Calculated properties

Compound  Symmetry  Case  Theory  Remark  Result
SrCuGa2Al  I-4m2  -  DFT (r2SCAN)  -  density of states within about 0.2 eV of the Fermi energy 0.330 states/eV per atom
(110)-oriented Hf4VN4 surface  I4/m  14.6 Å film  hybrid DFT (HSE06)  -  density of states within about 0.2 eV of the Fermi energy 0.261 states/eV per atom
La3Au2Ag3  P-62m  -  hybrid DFT (HSE06)  -  density of states within about 0.2 eV of the Fermi energy 0.627 states/eV per atom
Sc2Cu2Sn  P4/mbm  -  TM  -  density of states within about 0.2 eV of the Fermi energy 0.472 states/eV per atom
LaRu2Sb2  -  thin film exposing the (101) face, about 8 Å thick (on the ordered crystal's own axes), with Bi for the outermost Sb  optB86b-vdW  -  density of states within about 0.2 eV of the Fermi energy 0.750 states/eV per atom
(010)-oriented MoIr5 surface  C2/m  3.8 Å film  DFT (r2SCAN)  -  density of states within about 0.2 eV of the Fermi energy 1.306 states/eV per atom
CoPtNi2Al2  P4mm  -  PBEsol+SOC  -  density of states within about 0.2 eV of the Fermi energy 0.837 states/eV per atom; maximum atom-resolved spin moment 1.156 μB; largest absolute orbital contribution to an atom's magnetic moment 0.076 μB
(110)-oriented ZrCo2Al surface  Fm-3m  10.6 Å film  rVV10  doubtful  density of states within about 0.2 eV of the Fermi energy 0.668 states/eV per atom
(110)-oriented Ti6C5 surface  C2/m  13.1 Å film  DFT-PBEsol  -  density of states within about 0.2 eV of the Fermi energy 0.419 states/eV per atom
SnSb3Te6  Cm  atomically thin sheet, 2 layers  rVV10  -  density of states within about 0.2 eV of the Fermi energy 0.423 states/eV per atom
(10-10)-oriented Ca3RhIn3Ge2 surface  P-62m  12.7 Å film  r2SCAN+D3(BJ)  -  density of states within about 0.2 eV of the Fermi energy 0.625 states/eV per atom
V3W3Mo2  Immm  -  DFT-PBEsol  -  density of states within about 0.2 eV of the Fermi energy 0.543 states/eV per atom; arithmetic mean of the Voigt and Reuss shear moduli 104.9 GPa; VRH-averaged elastic modulus E 278.4 GPa; Poisson's ratio νH in the Hill approximation 0.327; polycrystalline longitudinal sound velocity 5.636 km s⁻¹; isotropic aggregate VS 2.856 km s⁻¹
Y6N5F  C2/m  (010) surface, 10.3 Å film  r2SCAN+SOC  -  density of states within about 0.2 eV of the Fermi energy 0.200 states/eV per atom
Hf3Fe2In  P4/mmm  -  DFT (r2SCAN)  -  density of states within about 0.2 eV of the Fermi energy 0.547 states/eV per atom
RuO3  P6322  -  HSE12  -  density of states within about 0.2 eV of the Fermi energy 0.219 states/eV per atom
(100)-oriented LaPtRhGe2 surface  P4/nmm  6.4 Å film  DFT (r2SCAN)  -  density of states within about 0.2 eV of the Fermi energy 0.698 states/eV per atom